* hexagonal Ru3LaSiSb (P-6m2): PBEsol mean atomic volume 18.1 Å³/atom
* orthorhombic In4Se3 (indium selenide) (Pnnm), (1 0 0)-oriented surface, d_slab = 12.1 Å: LDA IP 4.52 eV